DFT results

1. Si, defect pair of a substitutional germanium atom and a substitutional nitrogen atom, charge state +1, C_3v symmetry: RPBE at r²SCAN's lattice (remark: may depend on the cell's size and k-points) ⟨d(N–Si)⟩ over 3 Si neighbors of the defect N 1.968 Å